olivine Mn2GeS4 by r2SCAN meta-GGA => Mn-projected ⟨ω_ph⟩ 134 cm-1, Ge-projected ⟨ω_ph⟩ 208 cm-1, S-projected ⟨ω_ph⟩ 242 cm-1
BaSrMg2Si2 (P4mm, no. 99), at 600 K by r2SCAN meta-GGA => cubic anharmonic force as a percentage of the harmonic force at classical thermal displacements 25, four-phonon percentage of the total scattering rate of heat-carrying phonons 8, Wigner coherence term as a percentage of total κ_L 8